Calculated properties

α-Bi2Ti4O11, at 300 K | r²SCAN | wavenumber below which modes carry 50% of the heat in a polycrystal with 100 nm grains 104 1/cm | wavenumber below which modes carry 90% of the heat in a polycrystal with 100 nm grains 341 1/cm
Ce3Pt3Bi4 in I-43d, at 300 K | r2SCAN+rVV10 | wavenumber below which modes carry 50% of the heat in a polycrystal with 100 nm grains 32 1/cm | wavenumber below which modes carry 90% of the heat in a polycrystal with 100 nm grains 83 1/cm
WTe2 in R3m, at 600 K | r2SCAN+rVV10 | wavenumber below which modes carry 50% of the heat in a polycrystal with 100 nm grains 57 1/cm | wavenumber below which modes carry 90% of the heat in a polycrystal with 100 nm grains 93 1/cm
GeSeS in Pmm2, at 600 K | r2SCAN+rVV10 | wavenumber below which modes carry 50% of the heat in a polycrystal with 100 nm grains 72 1/cm | wavenumber below which modes carry 90% of the heat in a polycrystal with 100 nm grains 141 1/cm
Y2Co(SO4)2(TeO3)2 in P-1, at 300 K | r2SCAN+U | wavenumber below which modes carry 50% of the heat in a polycrystal with 100 nm grains 47 1/cm | wavenumber below which modes carry 90% of the heat in a polycrystal with 100 nm grains 238 1/cm
Sr3Te2S in P-3m1, at 600 K | r2SCAN+rVV10 | wavenumber below which modes carry 50% of the heat in a polycrystal with 100 nm grains 58 1/cm | wavenumber below which modes carry 90% of the heat in a polycrystal with 100 nm grains 109 1/cm
ordered Mg0.5Zn0.5V2O5 in Amm2, at 300 K | r2SCAN+U | wavenumber below which modes carry 50% of the heat in a polycrystal with 100 nm grains 90 1/cm | wavenumber below which modes carry 90% of the heat in a polycrystal with 100 nm grains 516 1/cm
Ba2MgBi2 in Cmc2_1, at 300 K | r2SCAN+rVV10 | wavenumber below which modes carry 50% of the heat in a polycrystal with 100 nm grains 35 1/cm | wavenumber below which modes carry 90% of the heat in a polycrystal with 100 nm grains 72 1/cm
ZrRuIrGa in F-43m, at 300 K | r²SCAN | wavenumber below which modes carry 50% of the heat in a polycrystal with 100 nm grains 99 1/cm | wavenumber below which modes carry 90% of the heat in a polycrystal with 100 nm grains 174 1/cm
SrMn4O8 in C2/m, at 300 K | r2SCAN+U | wavenumber below which modes carry 50% of the heat in a polycrystal with 100 nm grains 152 1/cm | wavenumber below which modes carry 90% of the heat in a polycrystal with 100 nm grains 356 1/cm
magnesiochromite (MgCr2O4), at 600 K | r2SCAN+U | wavenumber below which modes carry 50% of the heat in a polycrystal with 100 nm grains 128 1/cm | wavenumber below which modes carry 90% of the heat in a polycrystal with 100 nm grains 312 1/cm
SrAg2O4 in I4_1/a, at 600 K | r²SCAN | wavenumber below which modes carry 50% of the heat in a polycrystal with 100 nm grains 71 1/cm | wavenumber below which modes carry 90% of the heat in a polycrystal with 100 nm grains 150 1/cm
Ag3VSeS3 in R3m, at 300 K | r2SCAN+rVV10 | wavenumber below which modes carry 50% of the heat in a polycrystal with 100 nm grains 23 1/cm | wavenumber below which modes carry 90% of the heat in a polycrystal with 100 nm grains 53 1/cm
Ga2O(PO4) in P-1, at 600 K | r²SCAN | wavenumber below which modes carry 50% of the heat in a polycrystal with 100 nm grains 118 1/cm | wavenumber below which modes carry 90% of the heat in a polycrystal with 100 nm grains 589 1/cm
Sr3CoN3 in P6_3/m, at 600 K | r²SCAN | wavenumber below which modes carry 50% of the heat in a polycrystal with 100 nm grains 63 1/cm | wavenumber below which modes carry 90% of the heat in a polycrystal with 100 nm grains 141 1/cm
BeSiSb2 in I-42d, at 300 K | r2SCAN+rVV10 | wavenumber below which modes carry 50% of the heat in a polycrystal with 100 nm grains 89 1/cm | wavenumber below which modes carry 90% of the heat in a polycrystal with 100 nm grains 125 1/cm
ordered In0.5Al0.5CrO3 in R3, at 600 K | r2SCAN+U | wavenumber below which modes carry 50% of the heat in a polycrystal with 100 nm grains 98 1/cm | wavenumber below which modes carry 90% of the heat in a polycrystal with 100 nm grains 303 1/cm
CeCrS3 in Pnma, at 600 K | r²SCAN | wavenumber below which modes carry 50% of the heat in a polycrystal with 100 nm grains 76 1/cm | wavenumber below which modes carry 90% of the heat in a polycrystal with 100 nm grains 189 1/cm
Hg2SnSe4 in I-4, at 300 K | r2SCAN+rVV10 | wavenumber below which modes carry 50% of the heat in a polycrystal with 100 nm grains 24 1/cm | wavenumber below which modes carry 90% of the heat in a polycrystal with 100 nm grains 58 1/cm
AgCu2TaS4 in P-42m, at 600 K | r²SCAN | wavenumber below which modes carry 50% of the heat in a polycrystal with 100 nm grains 30 1/cm | wavenumber below which modes carry 90% of the heat in a polycrystal with 100 nm grains 73 1/cm
LaBS3 in Pna2_1, at 600 K | r²SCAN | wavenumber below which modes carry 50% of the heat in a polycrystal with 100 nm grains 45 1/cm | wavenumber below which modes carry 90% of the heat in a polycrystal with 100 nm grains 109 1/cm
Ca6ZrSe8 in Fm-3m, at 600 K | r2SCAN+rVV10 | wavenumber below which modes carry 50% of the heat in a polycrystal with 100 nm grains 70 1/cm | wavenumber below which modes carry 90% of the heat in a polycrystal with 100 nm grains 154 1/cm
Mg3Al2Si3O12 in Ia-3d, at 600 K | r²SCAN | wavenumber below which modes carry 50% of the heat in a polycrystal with 100 nm grains 162 1/cm | wavenumber below which modes carry 90% of the heat in a polycrystal with 100 nm grains 575 1/cm
PrScO3 in Pnma, at 300 K | r²SCAN | wavenumber below which modes carry 50% of the heat in a polycrystal with 100 nm grains 70 1/cm | wavenumber below which modes carry 90% of the heat in a polycrystal with 100 nm grains 284 1/cm
BaLa2PdO5 in P4/mbm, at 600 K | r²SCAN | wavenumber below which modes carry 50% of the heat in a polycrystal with 100 nm grains 92 1/cm | wavenumber below which modes carry 90% of the heat in a polycrystal with 100 nm grains 374 1/cm
BaSrMgAs2 in Cmc2_1, at 300 K | r2SCAN+rVV10 | wavenumber below which modes carry 50% of the heat in a polycrystal with 100 nm grains 50 1/cm | wavenumber below which modes carry 90% of the heat in a polycrystal with 100 nm grains 111 1/cm
Zn2GeSe4 in I-42m, at 300 K | r²SCAN | wavenumber below which modes carry 50% of the heat in a polycrystal with 100 nm grains 47 1/cm | wavenumber below which modes carry 90% of the heat in a polycrystal with 100 nm grains 87 1/cm
La3AgSiS7 in P63, at 600 K | r²SCAN | wavenumber below which modes carry 50% of the heat in a polycrystal with 100 nm grains 46 1/cm | wavenumber below which modes carry 90% of the heat in a polycrystal with 100 nm grains 100 1/cm
SrSiTeO6 in P312, at 300 K | r²SCAN | wavenumber below which modes carry 50% of the heat in a polycrystal with 100 nm grains 98 1/cm | wavenumber below which modes carry 90% of the heat in a polycrystal with 100 nm grains 261 1/cm
SrCaZnSbAs in Cmc2_1, at 300 K | r2SCAN+rVV10 | wavenumber below which modes carry 50% of the heat in a polycrystal with 100 nm grains 58 1/cm | wavenumber below which modes carry 90% of the heat in a polycrystal with 100 nm grains 122 1/cm
Cs2BaThS4 in P2/m, at 300 K | r2SCAN+rVV10 | wavenumber below which modes carry 50% of the heat in a polycrystal with 100 nm grains 54 1/cm | wavenumber below which modes carry 90% of the heat in a polycrystal with 100 nm grains 158 1/cm
La2CoGaO6 in R-3, at 300 K | r2SCAN+U | wavenumber below which modes carry 50% of the heat in a polycrystal with 100 nm grains 101 1/cm | wavenumber below which modes carry 90% of the heat in a polycrystal with 100 nm grains 353 1/cm